Computed values

| crystal | space group | functional | result |
|---|---|---|---|
| orthorhombic Zn₂Al₃Sb₃Te₂ | Imm2 | r2SCAN+rVV10 | theoretical density 4.80 g cm⁻³; formation energy with respect to competing phases 8 meV/atom; cohesive energy 3.15 eV/atom |
| monoclinic Y₂C₂Te | C2/m | r2SCAN+rVV10 | theoretical density 5.55 g cm⁻³; formation energy with respect to competing phases 20 meV/atom; cohesive energy 6.28 eV/atom; Fermi-level density of states 0.35 per eV per atom |